Computed values

B4Ti3 (Immm) was studied in HSE (remark: not checked against measurements), where its Fermi surface area (both spin channels included) equals 20.7 Å⁻², its mean Fermi velocity v_F equals 6.05 ×10⁵ m/s and its N(E_F) equals 0.221 states/(eV atom). Cd3In (Pm-3m) was studied in HSE (remark: not checked against measurements; the lattice has imaginary phonons at 295 K in one or more functionals), where its Fermi surface area (both spin channels included) equals 36.2 Å⁻², its mean Fermi velocity v_F equals 17.1 ×10⁵ m/s and its N(E_F) equals 0.304 states/(eV atom). Ga2LiRh (Fm-3m) was studied in RPBE (remark: not checked against measurements), where its Fermi surface area (both spin channels included) equals 37.7 Å⁻², its mean Fermi velocity v_F equals 8.37 ×10⁵ m/s and its N(E_F) equals 0.433 states/(eV atom). Within GGA-PBEsol, Nb2B3 (Cmcm) (remark: not checked against measurements) is found to have a Fermi surface area (both spin channels included) of 28.8 Å⁻², a mean Fermi velocity v_F of 6.86 ×10⁵ m/s and a N(E_F) of 0.280 states/(eV atom). hcp Zn was studied in r²SCAN + SOC (remark: not checked against measurements), where its Fermi surface area (both spin channels included) equals 32.4 Å⁻², its mean Fermi velocity v_F equals 16.4 ×10⁵ m/s and its N(E_F) equals 0.188 states/(eV atom). CrB-type BNi was studied in r²SCAN (remark: not checked against measurements), where its Fermi surface area (both spin channels included) equals 28.2 Å⁻², its mean Fermi velocity v_F equals 5.76 ×10⁵ m/s and its N(E_F) equals 0.258 states/(eV atom). δ-NTa (Fm-3m) was studied in TASK (remark: not checked against measurements; the lattice has imaginary phonons at 295 K in one or more functionals), where its Fermi surface area (both spin channels included) equals 66.1 Å⁻², its mean Fermi velocity v_F equals 12.0 ×10⁵ m/s and its N(E_F) equals 0.367 states/(eV atom). Within GGA-PBEsol, Ag2CaGe2 (I4/mmm) (remark: not checked against measurements) is found to have a Fermi surface area (both spin channels included) of 20.2 Å⁻², a mean Fermi velocity v_F of 9.25 ×10⁵ m/s and a N(E_F) of 0.274 states/(eV atom). Within HSE, alpha′-Ag3In (Pm-3m) (remark: not checked against measurements) is found to have a Fermi surface area (both spin channels included) of 33.3 Å⁻², a mean Fermi velocity v_F of 15.2 ×10⁵ m/s and a N(E_F) of 0.262 states/(eV atom). CaGe2Rh2 (I4/mmm) was studied in RPBE (remark: not checked against measurements), where its Fermi surface area (both spin channels included) equals 16.4 Å⁻², its mean Fermi velocity v_F equals 6.44 ×10⁵ m/s and its N(E_F) equals 0.315 states/(eV atom). C49 TiSi2 (Cmcm) was studied in LAK (remark: not checked against measurements), where its Fermi surface area (both spin channels included) equals 13.5 Å⁻², its mean Fermi velocity v_F equals 5.25 ×10⁵ m/s and its N(E_F) equals 0.244 states/(eV atom). L12 Au3Cu was studied in RPBE (remark: not checked against measurements), where its Fermi surface area (both spin channels included) equals 29.7 Å⁻², its mean Fermi velocity v_F equals 11.0 ×10⁵ m/s and its N(E_F) equals 0.308 states/(eV atom).